Simulation summary

According to PBEsol, B11 TiAg (space group P4/nmm) (+3% biaxial strain in the (001) plane, other dimensions held) (remark: doubtful) has an average band velocity magnitude at E$_F$ of 2.783 10⁵ m/s and a strain energy per atom of 22.96 meV/atom.
According to PBEsol, L12 LaSn3 (space group Pm-3m) (on the lattice of LaPb3) (remark: doubtful) has an average band velocity magnitude at E$_F$ of 5.679 10⁵ m/s.
According to revTPSS, B2 AuZn (space group Pm$\bar{3}$m) (remark: doubtful) has an average band velocity magnitude at E$_F$ of 15.29 10⁵ m/s.
According to PBEsol, ZrTaCu2 (space group P-6m2) (remark: doubtful) has an average band velocity magnitude at E$_F$ of 3.297 10⁵ m/s.